{"formula": "Hf2Pt3Cu3", "sg": "Pmmm", "xc": "DFT (r2SCAN)", "near-Fermi-level density of states (DOS, window half-width ≈ 0.2 eV) [states/eV per atom]": 0.645}
{"formula": "Os2NpSi2", "sg": "I4/mmm", "xc": "optB86b-vdW+SOC", "near-Fermi-level density of states (DOS, window half-width ≈ 0.2 eV) [states/eV per atom]": 1.367, "highest spin moment of any atom [μ_B]": 2.659, "largest magnitude of the atomic orbital moment μL [μ_B]": 3.045}